Simulation summary

monoclinic MoTl3F6 (space group #14) (gap: HSE06, wavelength: 215, thickness: 500) was studied in an independent-particle absorption spectrum (r²SCAN+U, shifted to HSE06's gap), where its calculated height of the onset of absorption above the band gap equals 0.27 eV, its refractive index at 215 nm equals 1.98 and its birefringence at 215 nm equals 1.270.
cubic TiBaO3 (space group #221) (gap: HSE06, wavelength: 589, thickness: 500) was studied in an independent-particle absorption spectrum (r²SCAN, shifted to HSE06's gap), where its calculated height of the onset of absorption above the band gap equals 0.08 eV, its refractive index at 589 nm equals 2.41 and its birefringence at 589 nm equals 0.000. In experiments on it, the refractive index is 2.4 (cubic, single crystal, approximate, above Curie point, interferometry). In experiments on TiBaO3 (tetragonal, P4mm), the size of the birefringence is 0.073 (single crystal, 293 K, average of four crystals, optically negative).
Within an independent-particle absorption spectrum (r²SCAN+rVV10, shifted to HSE06's gap), rhombohedral Al3ZnMnSb3Te2 (space group #160) (gap: HSE06, wavelength: 248, thickness: 500) is found to have a calculated height of the onset of absorption above the band gap of 0.51 eV, a refractive index at 248 nm of 2.46 and a birefringence at 248 nm of 0.147.
Within an independent-particle absorption spectrum (r²SCAN+U, shifted to HSE06's gap), rhombohedral Ni2O3 (space group #148) (gap: HSE06, wavelength: 589, thickness: 500) is found to have a calculated height of the onset of absorption above the band gap of 0.06 eV, a refractive index at 589 nm of 4.66 and a birefringence at 589 nm of 0.105.
monoclinic Nb6TiTl12Na2O24 (space group #12) was studied in an independent-particle absorption spectrum (r²SCAN, shifted to HSE06's gap), where its calculated height of the onset of absorption above the band gap equals 0.32 eV, its birefringence at 589 nm equals 0.079 and its refractive index at 589 nm equals 2.17.
Within an independent-particle absorption spectrum (r²SCAN, shifted to HSE06's gap), monoclinic MoHg2O4 (space group #13) is found to have a calculated height of the onset of absorption above the band gap of 0.35 eV, a birefringence at 589 nm of 0.334 and a refractive index at 589 nm of 2.10.
Within an independent-particle absorption spectrum (r²SCAN, shifted to HSE06's gap), orthorhombic TiHfBi2O7 (space group #74) is found to have a calculated height of the onset of absorption above the band gap of 0.13 eV, a birefringence at 589 nm of 0.032 and a refractive index at 589 nm of 2.55.
trigonal GaAsHI (space group #156) was studied in an independent-particle absorption spectrum (r²SCAN+rVV10, shifted to HSE06's gap), where its calculated height of the onset of absorption above the band gap equals 0.03 eV, its birefringence at 589 nm equals 0.240 and its refractive index at 589 nm equals 2.68.
hexagonal InLa3SiTe7 (space group #173) was studied in an independent-particle absorption spectrum (r²SCAN, shifted to HSE06's gap), where its calculated height of the onset of absorption above the band gap equals 0.25 eV, its birefringence at 589 nm equals 0.088 and its refractive index at 589 nm equals 3.97.
Within an independent-particle absorption spectrum (r²SCAN+rVV10, shifted to HSE06's gap), orthorhombic K2Te2 (space group #55) is found to have a calculated height of the onset of absorption above the band gap of 0.69 eV, a birefringence at 589 nm of 0.287 and a refractive index at 589 nm of 2.25.
Within an independent-particle absorption spectrum (r²SCAN, shifted to HSE06's gap), monoclinic Lu2Pb4O7 (space group #4) is found to have a calculated height of the onset of absorption above the band gap of 0.06 eV, a birefringence at 589 nm of 0.040 and a refractive index at 589 nm of 2.34.
monoclinic V3Nb3O8 (space group #11) (gap: HSE06, wavelength: 1550, thickness: 500) was studied in an independent-particle absorption spectrum (r²SCAN+U, shifted to HSE06's gap), where its calculated height of the onset of absorption above the band gap equals 0.23 eV, its refractive index at 1550 nm equals 3.06 and its birefringence at 1550 nm equals 0.971.
rhombohedral Ti2ScNaO6 (space group #148) (gap: HSE06, wavelength: 589, thickness: 500) was studied in an independent-particle absorption spectrum (r²SCAN, shifted to HSE06's gap), where its calculated height of the onset of absorption above the band gap equals 0.01 eV, its refractive index at 589 nm equals 1.98 and its birefringence at 589 nm equals 0.332.
trigonal Ga5As5H5I2BrCl2 (space group #156) was studied in an independent-particle absorption spectrum (r²SCAN, shifted to HSE06's gap), where its calculated height of the onset of absorption above the band gap equals 0.37 eV, its birefringence at 589 nm equals 0.457 and its refractive index at 589 nm equals 2.63.
alpha-PbO2-type SnO2 was studied in an independent-particle absorption spectrum (r²SCAN, shifted to G0W0's gap), where its calculated height of the onset of absorption above the band gap equals 0.13 eV, its birefringence at 589 nm equals 0.034 and its refractive index at 589 nm equals 1.96. Experiment gives SnO2 (P42/mnm) a refractive index of 2 (at 589 nm). Experiment gives SnO2 (cassiterite (rutile), P42/mnm) a size of the birefringence of 0.097 (at 589 nm).
orthorhombic Nb2CaO4 (space group #57) was studied in an independent-particle absorption spectrum (r²SCAN, shifted to HSE06's gap), where its calculated height of the onset of absorption above the band gap equals 0.24 eV, its birefringence at 589 nm equals 1.289 and its refractive index at 589 nm equals 3.10.
monoclinic CaO2 (space group #15) (gap: HSE06, wavelength: 589, thickness: 500) was studied in an independent-particle absorption spectrum (r²SCAN, shifted to HSE06's gap), where its calculated height of the onset of absorption above the band gap equals 0.23 eV, its refractive index at 589 nm equals 1.77 and its birefringence at 589 nm equals 0.205. In experiments on CaO2 (tetragonal, I4/mmm), the refractive index is 1.895 (at 589 nm).
Within an independent-particle absorption spectrum (r²SCAN+rVV10, shifted to HSE06's gap), trigonal Cd2AsI (space group #156) is found to have a calculated height of the onset of absorption above the band gap of 0.01 eV, a birefringence at 589 nm of 0.212 and a refractive index at 589 nm of 2.76.
orthorhombic HgCuTeI (space group #51) was studied in an independent-particle absorption spectrum (r²SCAN, shifted to HSE06's gap), where its calculated height of the onset of absorption above the band gap equals 0.15 eV, its birefringence at 589 nm equals 0.720 and its refractive index at 589 nm equals 3.23.
Within an independent-particle absorption spectrum (r²SCAN+rVV10, shifted to HSE06's gap), orthorhombic Rb2Te2 (space group #55) is found to have a calculated height of the onset of absorption above the band gap of 0.59 eV, a birefringence at 589 nm of 1.577 and a refractive index at 589 nm of 3.03.
Within an independent-particle absorption spectrum (r²SCAN, shifted to HSE06's gap), trigonal GaPHI (space group #156) is found to have a calculated height of the onset of absorption above the band gap of 1.31 eV, a birefringence at 589 nm of 0.040 and a refractive index at 589 nm of 2.56.
Within an independent-particle absorption spectrum (r²SCAN, shifted to HSE06's gap), monoclinic ordered InSe0.25S0.75 (space group #9) (gap: HSE06, wavelength: 633, thickness: 500) is found to have a calculated height of the onset of absorption above the band gap of 0.12 eV, a refractive index at 633 nm of 3.19 and a birefringence at 633 nm of 0.633.
triclinic Al6Au5HgMg11LiO24 (space group #2) was studied in an independent-particle absorption spectrum (r²SCAN, shifted to HSE06's gap), where its calculated height of the onset of absorption above the band gap equals 0.30 eV, its birefringence at 589 nm equals 0.537 and its refractive index at 589 nm equals 2.46.
rhombohedral SnPtSe (space group #146) (gap: HSE06, wavelength: 589, thickness: 500) was studied in an independent-particle absorption spectrum (r²SCAN+rVV10, shifted to HSE06's gap), where its calculated height of the onset of absorption above the band gap equals 0.31 eV, its refractive index at 589 nm equals 5.10 and its birefringence at 589 nm equals 0.093.